Calculated properties

Calculations on the vacancy–silicon complex (V_O–Si_Ga) in InGaZnO4 in P2/m (ordered-cation model, O site with local environment Ga×1, In×3, mean 2.15 Å, N↑ − N↓ equivalent to 0 μB at q = +3 and 1 μB at q = +2) with HSE06 (remark: one charge is never the lowest (negative U); the pair isn't bound at some charges; such values missed their lab check) yield a structural relaxation energy of the q = +3 state from the atomic positions of the q = +2 state of 0.92 eV, a dimensionless Huang–Rhys coupling constant S for the defect relaxing in charge state +3 from its charge +2 geometry of 34, an energy of the effective phonon mode at charge +3, 1D configuration coordinate for the +3/+2 transition of 22 meV, an energy of the effective phonon mode at charge +2, 1D configuration coordinate for the +3/+2 transition of 18 meV and an emission FWHM at 0 K for hole capture in charge state +2 of 0.45 eV.

With r2SCAN ΔSCF on r2SCAN+rVV10 geometries, we obtain for an N atom (in C2H8NSi; bonded to 2 C and Si; accepting an H bond from O) of the adsorbed product of the step O-SiH(NMe2)2* → O-SiH2(NMe2)* + MeN=CH2 (earlier: SiH(NMe2)3 binds at O-H and loses NMe2 as HNMe2) on silanol-terminated SiO2 (α-cristobalite, (101) face) with 4.9 single ≡Si–OH sites per nm² (θ = 0.61 nm⁻²) (remark: not checked against measurements; the product may have lower forms) a ΔBE(N 1s) vs. N bonded to 2 C and Si in SiH(NMe2)3(g) of 1.06 eV, an initial-state component of the N 1s chemical shift with respect to N with one Si and 2 C neighbours in tris(dimethylamino)silane vapour of 1.62 eV and a final-state (screening) part of the N 1s shift (relative to N bonded to 2 C and Si in gaseous SiH(NMe2)3) of -0.56 eV.

With HISS, we obtain for one N atom replacing one O atom in amorphous In-Zn oxide (In:Zn atomic ratio 1:3) (O site originally coordinated by three Zn at 1.95, 1.99 and 2.04 Å and one In at 2.08 Å) (remark: a learned potential made the glass; not checked against measurements, and a related check on crystals missed; one site in one model; may include the glass's own relaxation) a (+/-) level's depth below the conduction band minimum of 0.89 eV and a (+/-) level relative to the valence band maximum of 2.05 eV.

Calculations on SiBr3N(CH3)2 on Si-terminated h-MoSi2(10-11) with rev-vdW-DF2 yield a d_C–N of the adsorbed species of 1.47 Å, a d_N–Si of the adsorbed species of 1.72 Å and a longest Si-Br bond length in the adsorbate of 2.23 Å.

Calculations on interstitial N next to interstitial O in 4H-SiC in P63mc (4H polytype, charge +2, spin 1/2, about Cs symmetry, nucleus: Si with 1 N at 1.68 Å, 1 O at 1.74 Å and 2 C at 1.77 Å, 1.68 Å from the atom with the most spin) with DD-PBE0 on HSE06 geometries yield a spin density integrated over the atom's Voronoi cell of 0.002 electrons.

Calculations on the ion-pair process e⁻ + CuCl(PF3) → [CuCl]⁻ + [PF3]⁺ + e⁻ (gas phase) with ωB97M-V//ωB97X-D3(BJ) (remark: not checked against measurements) yield a minimum energy thermochemically required for the reaction at 0 K of 11.57 eV.

Calculations on Ni on Hf's site in monoclinic HfO2 in P21/c (charge -2, spin 1, about C1 symmetry, nucleus: O with 1 Ni at 1.97 Å and 2 Hf at 1.97 to 2.06 Å, 1.97 Å from the atom with the most spin) with PBEsol on HSE06 geometries yield a ¹⁷O A_iso of -26.0 MHz, an anisotropic part b of the ¹⁷O hyperfine interaction (A∥ = a_iso + 2b) of -6.99 MHz, an oxygen-17 quadrupole coupling constant (QCC) of -1.60 MHz and a spin density integrated over the atom's Voronoi cell of 0.078 electrons.

With B2GP-PLYP-D3(BJ)//ωB97X-D3(BJ), we obtain for the appearance of O⁺ from gaseous ReOCl3 under electron impact (co-products: ReCl3 + 2 e⁻) (remark: not checked against measurements) a minimum energy thermochemically required for the reaction at 0 K of 20.25 eV.

With HSE06 ΔSCF on r2SCAN+rVV10 geometries, we obtain for a surface O atom (bonded to H and Al, and to Al of the adsorbate; level with the adsorbate-free surface's top heavy atom) beside intact adsorbed Al(NMe2)3 on amorphous Al2O3 with 7.2 OH per nm² (coverage 0.90 per nm²) (remark: its lab check passed, but had no case like this; one small patch, and a learned potential made the glass; the surface is metastable, as it has a lower form; at best metastable, as a reacted form is lower; a bond of the surface opens) an O 1s binding energy (referenced to the vacuum level of the adsorbate-free surface, calibrated to one measured line) of 538.21 eV and an oxygen 1s core-electron binding energy shift (ΔCEBE) from the same level in the substrate of 2.22 eV.

Calculations on one Pt atom on free-standing monolayer GaS with one S vacancy in the upper face (where it lands from below) with r2SCAN+rVV10 (remark: this method missed its lab check) yield a signed height from the midplane of the layer, positive above of -2.56 Å.

Calculations on a knocked-on silicon atom in Si in Fd-3m (PKA coordinated by 4 Si, 144-atom supercell, 0 K, recoil direction [0.77 -1 0.16], 43° from the direction to a bonded neighbor, impact parameter 0.7 Å with the Si atom 3.8 Å ahead) with r2SCAN molecular dynamics yield a maximum PKA displacement at a recoil energy of 6.91 eV of 1.97 Å, a maximum PKA displacement at a recoil energy of 8.29 eV of 2.34 Å, a maximum PKA displacement at a recoil energy of 9.95 eV of 2.76 Å, a maximum PKA displacement at a recoil energy of 11.9 eV of 3.21 Å, a maximum PKA displacement at a recoil energy of 13.1 eV of 3.56 Å and a maximum PKA displacement at a recoil energy of 14.3 eV of 5.07 Å.

With HSE06-D3//r2SCAN+rVV10, we obtain for adsorbed Si2H6 on a bare monoclinic ZrO2 (-111) surface (molecular adsorption, coverage 0.75 nm⁻²) (remark: not checked against measurements; at best metastable, as a reacted form is lower in r2SCAN+rVV10) an E_ads (negative for stable adsorption) of -1.28 eV.

Calculations on a Ge dangling bond with three Ge back-bonds in the near-interface region of Ge(001) covered by GeO2 (0.9 Å into the Ge from interface 1, total charge +1, reaction: Ge-H + H in a bond of the channel → bare Ge + H2) with HSE06 (remark: one path at one site in one model; an end point may not be fully relaxed; the path dips below its end; the reactants have a lower arrangement; not checked against measurements) yield an energy difference between final and initial states, E_f − Ei of 0.17 eV.

With r2SCAN with spin–orbit coupling, we obtain for LiCaPb in P-6m2 (r2SCAN-relaxed structure) a specific Sharvin conductance, (0001) plane of 0.153 ×10¹⁵ S/m², a specific Sharvin conductance, (10-10) plane of 0.192 ×10¹⁵ S/m², a specific Sharvin conductance, (11-20) plane of 0.199 ×10¹⁵ S/m² and a specific Sharvin conductance, (10-11) plane of 0.188 ×10¹⁵ S/m².

With r2SCAN+rVV10, we obtain for a single Cu adatom on two layers of pseudomorphic Ir on Ru(0001) (remark: the program warned about an electronic state; the added element's arrangement is assumed) a minimum adatom–Ir distance in the ground-state adsorption geometry of 2.48 Å, a zad − z_top(clean) at the lowest-energy site of 1.92 Å, a Bader charge at the preferred adsorption site of 0.32 e, a Hirshfeld spin moment (absolute value) of the adsorbed atom at its global-minimum adsorption site of 0.00 μB and an energy of the hcp hollow relative to the fcc hollow of 0.019 eV.

Calculations on the reaction HfCp(NMe2)3 → C11H22HfN3* + H* (by C-H scission; HfCp(NMe2)3 = (cyclopentadienyl)tris(dimethylamido)hafnium) at a full inhibitor layer of butanethiol (bound by BuSH → C4H9S* + ½ H2; 6.1 per nm²) on Cu(111) (clean surface) (1.48 nm² surface unit cell) with rev-vdW-DF2//r2SCAN+rVV10 (remark: not checked against measurements; a surface atom is drawn up, over an unknown barrier; from a constrained structure, not a true saddle) yield an ETS relative to the separated reactants of 3.92 eV, an activation energy Ea referenced to the adsorbed state of 4.39 eV and a ΔETS, inhibited minus uninhibited surface, each at its best site of 4.27 eV.